Calculated properties

r2SCAN ΔSCF on r2SCAN+rVV10 geometries run on amorphous InGaZnO4 with a surface OH density of 6.9 nm⁻², Cl atom (bonded to Si; accepting an H bond from O; one of 3 alike) of intact adsorbed SiCl4, coverage = 0.86/nm2 (remark: its lab check passed, but had no case like this; one small patch, and a learned potential made the glass; the surface is metastable, as it has a lower form; at best metastable, as a reacted form is lower) finished: BE(Cl 2p3/2) relative to E_vac of the surface prior to adsorption (single-line experimental calibration) = 203.72 eV
rev-vdW-DF2 run on Cr(CO)6 adsorbed on bare Ru(0001), coverage 0.99 per nm², intact (remark: at best metastable, as a reacted form is lower in r2SCAN+rVV10) finished: shortest Cr_ads–Ru_surf bond distance = 2.77 Å
r²SCAN run on amorphous In-Ga-Zn oxide (In:Ga:Zn = 5:1:3), O atom (bonded to 3 In and 1 Zn; 3.20 Å from the defect) at interstitial H (charge -1; as a hydroxyl; nearest metals Zn at 2.6 Å, In at 2.6 Å, Zn at 3.0 Å, In at 3.0 Å and In at 3.2 Å) (remark: not checked against measurements; a learned potential made the glass; it may ionize in a larger cell; metals trap two of the electrons, and in HSE06 such forms are almost never as stable as charge +1; includes a lasting rearrangement of the glass; without the cell's charged background, about 0.2 eV higher per unit of positive charge; with the core hole its sign may differ) finished: O 1s binding energy shift in the initial-state approximation, relative to the O mean in the pristine film = -0.14 eV, initial-state chemical shift of the O 1s XPS binding energy from the same atom's defect-free value = -0.02 eV
transition-state theory on rev-vdW-DF2//r2SCAN+rVV10 run on OH-terminated amorphous Al2O3 (7.2 OH nm⁻²), reaction O-H* + AlMe2(OiPr) → O-AlMe2* + iPrOH (AlMe2(OiPr) = isopropoxodimethylaluminium), 1.11 nm² slab cell, gas phase at 10 Pa (remark: this method missed its lab check on sticking probabilities; an unconfirmed saddle; one patch of a glass that a learned potential made; the slab has a lower form; with estimated vibrations) finished: base-10 logarithm of the reactive sticking coefficient, 250 °C = 0.0
ωB97M-V//ωB97X-D3(BJ) run on gaseous CH3CH2CH2CO2 (remark: not checked against measurements) finished: EA_ad = 3.31 eV
DD-r2SCAN run on monoclinic HfO2, Cd_Hf defect, total spin moment of 2 μB in the +2 charge state and 1 μB in the +1 charge state (remark: the same atoms are lower as another defect; such values missed their lab check) finished: effective phonon frequency ħΩ for charge state +2 in the +2/+1 configuration coordinate diagram = 26 meV, structural relaxation energy of the q = +1 state from the atomic positions of the q = +2 state = 1.25 eV, Huang–Rhys factor in charge state +1, starting from the geometry of charge state +2 = 36, effective phonon frequency ħΩ for charge state +1 in the +2/+1 configuration coordinate diagram = 29 meV, PL FWHM (0 K, electron capture, initial charge +2) = 0.49 eV
PBE0-D3(BJ)//ωB97X-D3(BJ) run on formation of MoO(NH2NH)(OH)I2 from MoO2I2 and N2H4 via gas-phase addition (remark: not checked against measurements) finished: heat of reaction ΔH at 298 K = -54.6 kJ mol⁻¹
r2SCAN+rVV10 run on Ni-substituted Pbca HfO2 (antipolar orthorhombic), Ni/(all cations) = 3.12%, compensating O vacancy site fraction = 1.56%, stress-free, Hf31NiO63 SQS supercell, one configuration finished: Ni effective coordination number = 5.2, mean Ni bond length = 2.083 Å, Hf effective coordination number = 6.8, mean Hf bond length = 2.130 Å, O effective coordination number = 3.4, mean O bond length = 2.127 Å
r2SCAN+rVV10 run on HexSH adsorbed on bare W(110), molecular adsorption, coverage 0.88 nm⁻² (remark: at best metastable, as a reacted form is lower in r2SCAN+rVV10) finished: shortest S_ads–W_surf bond distance = 2.42 Å, largest change in S-H bond length on adsorption = 0.022 Å, largest change in S-C bond length on adsorption = 0.019 Å, largest change in C-H bond length on adsorption = 0.010 Å
ωB97M-V/SMD//B3LYP-D4 run on F⁻-induced Ge–Si bond scission in the SiGe model cluster GeH(SiH3)(OH)-SiH3 in water, direct reaction in 1 M etchant without forming an adduct, 3 extra explicit solvent waters (remark: this method missed its lab check; no saddle was found, so a constrained structure stands in for it) finished: electronic energy of the first transition state relative to the separated reactants (Ge-F forms and Ge-Si breaks) = 74.1 kJ/mol
HSE06 (partly with r2SCAN force constants) + T-matrix and Boltzmann transport run on zincblende GaAs, Pt_Ga defect, defect charge -1, concentration 1e20 cm⁻³, carrier-phonon scattering not included (remark: the same calculation in r2SCAN missed its lab check on dopants that give free carriers; the defect's scattering is probably a little low; rough, as its electronic state depends on the k-points; the force constants are rough) finished: lattice thermal conductivity suppression (1 − κL/κL,0) at 300 K = 58 %, increase in inverse thermal conductivity at 300 K = 30 m K/kW
detailed balance with unit sticking on RPBE//rev-vdW-DF2 run on Al3Sc(111) slab with Al/Sc termination carrying adsorbed Al(N(CH3)2)Br2 (remark: the same calculation in rev-vdW-DF2 missed its lab check on binding energies) finished: log10(k_des/s⁻¹) at 200 °C = 10.7, log10(k_des/s⁻¹) at 300 °C = 12.0, log10(k_des/s⁻¹) at 400 °C = 12.9